compound	case	method	remark	result
elementary step Ru(CH₃C(CH)C(CH₂)CH₃)(CO)₃* → Ru(CO)₃* + CH₃C(CH)C(CH₂)CH₃* over Al–Ru-terminated RuAl(110)	-	optB88-vdW//rev-vdW-DF2	the same calculation in rev-vdW-DF2 missed its lab check; the barrier may be far too high, as the path may not begin at the reactant's lowest pose	activation barrier from the adsorbed reactant 0.95 eV
CH₃CO* fragmentation step giving CH₃* + CO* on an Rh(100) slab	-	r2SCAN+rVV10//rev-vdW-DF2	the same calculation in rev-vdW-DF2 missed its lab check	activation barrier from the adsorbed reactant 1.03 eV
reaction Cu(hfac)(vtms)* → Cu(CF3C(O)CC(CF3)O)(vtms)* + H* on Al/Cu-terminated η2-CuAl(001) (axes b < c < a)	hfac: hexafluoroacetylacetonate, vtms: vinyltrimethylsilane, SiC5H12	optB88-vdW//rev-vdW-DF2	the same calculation in rev-vdW-DF2 missed its lab check; the barrier may be too low, as DFT didn't follow the whole path; a much lower path may exist; it probably has a faster way to split	activation barrier from the adsorbed reactant 2.00 eV; energy of the transition state relative to the gas-phase reactant -2.07 eV
reaction Ni(CH2CHCH2)(Cp)* → Ni(Cp)* + CH2CHCH2* on Al-terminated NiAl(100)	-	RPBE//rev-vdW-DF2	the saddle has no imaginary mode on a rigid slab; the barrier may be too low, as DFT didn't follow the whole path	activation barrier from the adsorbed reactant 0.19 eV; energy of the transition state relative to the gas-phase reactant -1.73 eV
dissociation step *Mo(C₆H₆)(CO)₃ → *Mo(CO)₃ + *C₆H₆ on H/Mo(110) with 11.4 H atoms per nm² already on the surface	slab area 1.75 × 10⁻¹⁴ cm² per cell	optB88-vdW//rev-vdW-DF2	the same calculation in rev-vdW-DF2 missed its lab check on clean surfaces' barriers; the surface itself rearranges; only an estimate, as no saddle converged	activation barrier from the adsorbed reactant 4.19 eV; energy of the transition state relative to the gas-phase reactant -0.04 eV
CHCHCCHC* fragmentation step giving CHCCHC* + CH* on an Ir(100) slab	-	RPBE//rev-vdW-DF2	-	activation barrier from the adsorbed reactant 1.24 eV
the reaction SiH3CH3* → CH3* + SiH3* on Si-terminated tetragonal MoSi2(112) precovered with 4.0 PF3 per nm²	1.24 nm² cell	r2SCAN+rVV10//rev-vdW-DF2	the same calculation in rev-vdW-DF2 missed its lab check on clean surfaces' barriers; the surface itself rearranges; the layer rearranges into a lower form than its reference; the layer has a lower arrangement that the search missed; counts from the reactant's rearranged layer; the top may be too high, as its layer is in a higher form than the reactant's; the search may have missed a lower arrangement of the layer; only an estimate, as no saddle converged	activation barrier from the adsorbed reactant 2.38 eV
the reaction CH3C(CH3)NCCH2* → CH3CCH3* + CH2CN* on Ni/Si-terminated NiSi(010) (axes b < a < c)	-	RPBE//rev-vdW-DF2	-	activation barrier from the adsorbed reactant 1.23 eV
iodine transfer from adsorbed SiI₂OCH₃ to the Si-terminated HfSi(210) surface (b < c < a setting) to form adsorbed SiIOCH₃	-	RPBE//rev-vdW-DF2	the top lies below the separated reactants or products	activation barrier from the adsorbed reactant -0.02 eV
the reaction RuOF4* → RuOF3* + F* on Ru(0001) precovered with 11.8 F per nm²	1.02 nm² cell	rev-vdW-DF2	this method missed its lab check on clean surfaces' barriers	activation barrier from the adsorbed reactant 1.01 eV; energy of the transition state relative to the gas-phase reactant 0.77 eV
the reaction Si2Cl6* → SiCl2SiCl3* + Cl* on Si-terminated CoSi2(111) precovered with 3.4 acac per nm²	1.49 nm² cell, acac: acetylacetonate	RPBE//rev-vdW-DF2	the surface itself rearranges; the layer rearranges into a lower form than its reference; the layer has a lower arrangement that the search missed; counts from the reactant's rearranged layer; the top may be too high, as its layer is in a higher form than the reactant's; the barrier may be too low, as DFT didn't follow the whole path; the reactant is unbound in this method, so this means little	activation barrier from the adsorbed reactant 1.87 eV
reaction Sc(Me-amd)3* → Sc(Me-amd)2* + Me-amd* on Al/Sc-terminated Al3Sc(111) precovered with 3.4 C2H5 per nm²	2.03 nm² cell, Me-amd: N,N'-dimethylacetamidinate	RPBE//rev-vdW-DF2	the saddle has no imaginary mode on a rigid slab; the reactant is unbound in this method, so this means little	activation barrier from the adsorbed reactant 0.59 eV
the reaction NiCp(NO)* → Ni(cyclo[CCHCHCHCH])(NO)* + H* on Ni-terminated δ-Ni2Si(100) (axes b < a < c)	-	rev-vdW-DF2	this method missed its lab check; an adsorbate's ring lies on the surface, and has nearly left its metal	activation barrier from the adsorbed reactant 1.07 eV
the reaction CH3CHC* → CH2CHC* + H* on Si/Ti-terminated Ti5Si3(0001)	-	RPBE//rev-vdW-DF2	the program warned about an electronic state; the barrier may be too low, as DFT didn't follow the whole path	activation barrier from the adsorbed reactant 0.69 eV
reaction AlCpI2* → AlI2* + (Cp)* on Al-terminated Ni2Al3(10-11)	-	r2SCAN+rVV10//rev-vdW-DF2	the same calculation in rev-vdW-DF2 missed its lab check; an adsorbate's ring lies on the surface, and has nearly left its metal	activation barrier from the adsorbed reactant 0.45 eV
the reaction SiH3Cl* → SiH2Cl* + H* on Si-terminated C54-TiSi2(111) precovered with 8.8 Br per nm²	1.36 nm² cell	r2SCAN+rVV10//rev-vdW-DF2	the same calculation in rev-vdW-DF2 missed its lab check on clean surfaces' barriers; the surface itself rearranges; the layer rearranges into a lower form than its reference; the layer has a lower arrangement that the search missed; the barrier may be too high, as the path starts above the reactants' lowest state; counts from the reactant's rearranged layer; the top may be too high, as its layer is in a higher form than the reactant's; the search may have missed a lower arrangement of the layer; may include a further rebuilding of the surface; the layer is metastable	activation barrier from the adsorbed reactant 2.15 eV
the reaction Co(Me-amd)2* → Co(CH3NC(CH3)NCH2)(Me-amd)* + H* on Co/Si-terminated CoSi(100) precovered with 14.1 Si per nm²	1.56 nm² cell, Me-amd: N,N'-dimethylacetamidinate	RPBE//rev-vdW-DF2	the surface itself rearranges	activation barrier from the adsorbed reactant 1.66 eV; energy of the transition state relative to the gas-phase reactant -0.52 eV
the reaction Si2Cl6* → SiCl2SiCl3* + Cl* on Si-terminated Mo3Si(110) precovered with 14.8 F per nm²	1.35 nm² cell	RPBE//rev-vdW-DF2	the surface itself rearranges; the layer rearranges into a lower form than its reference; the layer has a lower arrangement that the search missed; counts from the reactant's rearranged layer; the top may be too high, as its layer is in a higher form than the reactant's; may include a further rebuilding of the surface; a lower path may have been missed; the reactant is unbound in this method, so this means little	activation barrier from the adsorbed reactant 4.10 eV
reaction Al(N(CH3)2)2Cl* → Al(N(CH3)2)Cl* + N(CH3)2* on Al/Cu-terminated θ-CuAl2(101)	-	r2SCAN+rVV10//rev-vdW-DF2	the same calculation in rev-vdW-DF2 missed its lab check	activation barrier from the adsorbed reactant 0.63 eV; energy of the transition state relative to the gas-phase reactant -2.17 eV
elementary step CH₃N* → CH₂N* + H* on D0₂₃-type ZrAl₃(110) with Al termination	-	RPBE//rev-vdW-DF2	-	activation barrier from the adsorbed reactant 1.18 eV
NiSi₂(111) surface reaction SiH₂I₂* → SiH₂I* + I* (Si-terminated slab, 15.6 at./nm² of preadsorbed Si)	slab area 1.15 × 10⁻¹⁴ cm² per cell	optB88-vdW//rev-vdW-DF2	the same calculation in rev-vdW-DF2 missed its lab check on clean surfaces' barriers	activation barrier from the adsorbed reactant 0.41 eV; energy of the transition state relative to the gas-phase reactant -0.18 eV; energy of the transition state less that on the clean surface, both relative to the gas 0.21 eV
the reaction W(CH3)Br4* → WBr4* + CH3* on W(110)	-	r2SCAN+rVV10//rev-vdW-DF2	the same calculation in rev-vdW-DF2 missed its lab check; the saddle has no imaginary mode on a rigid slab; further bonds break past the saddle	activation barrier from the adsorbed reactant 0.00 eV
the reaction CNH* → CN* + H* on Pt(111)	-	rev-vdW-DF2	this method missed its lab check	activation barrier from the adsorbed reactant 1.12 eV
the reaction Mo(NH3)P(PF3)2* → Mo(NH3)P(PF3)* + PF3* on Mo/N-terminated β-Mo2N(001)	-	rev-vdW-DF2	this method missed its lab check; only an estimate, as no saddle converged	activation barrier from the adsorbed reactant 1.11 eV
reaction Ru(PF3)2* → Ru(PF3)* + PF3* on Ru/Si-terminated CsCl-type RuSi(110) precovered with 6.2 P per nm²	slab area 0.97 × 10⁻¹⁴ cm² per cell	rev-vdW-DF2	this method missed its lab check on clean surfaces' barriers; the surface itself rearranges; the layer rearranges into a higher form than its reference, and a lower one may exist	activation barrier from the adsorbed reactant 1.19 eV; reverse activation barrier from the separately adsorbed products 1.00 eV